DFT results

Crystal	Space group	System	Method	Remark	Result
monoclinic ordered TaWSe<sub>3.5</sub>Te<sub>0.5</sub>	Pm, monoclinic	neutral tellurium antisite on the tantalum site (TeTa) (next to 6 Se), 24-site supercell	hybrid DFT (HSE06)	-	density of states within about 0.4 eV of the Fermi energy 0.278 states/eV per atom
ScCu2Al	Fm-3m	-	MACE-MPA-0 (machine-learned potential)	-	cell volume per atom 15.0 A^3/atom
DySI	Pmmn	-	BEEF-vdW	not the ground state	magnetic moment 1.67 Bohr magnetons per atom
CaYCu2Ga4	Amm2	-	r²SCAN+SOC	-	density of states within about 0.2 eV of the Fermi energy 0.266 states/eV per atom
Rb2CaZn2S4	C2/m	(010) surface, 7.9 Å film	DFT (r2SCAN)	-	surface formation energy 0.61 J/m^2
tetragonal Ge<sub>3</sub>Hf<sub>8</sub>Ni	P422, tetragonal	-	DFT (r2SCAN)	-	energy relative to the composition-weighted average of Hf<sub>2</sub>Ge and Hf<sub>2</sub>Ni in their I4/mcm forms 36.81 meV atom⁻¹
trigonal F<sub>6</sub>SrZn<sub>2</sub>	P-31m, trigonal	-	DFT-PBEsol	-	bulk modulus B 74 GPa
Ta13Cr3	Amm2	neutral Ta vacancy (site 3 of 7), 32-atom cell, Ta-rich	vdW-DF2	doubtful: it includes the strain energy of another functional's geometry	formation energy E<sub>f</sub> 2.14 eV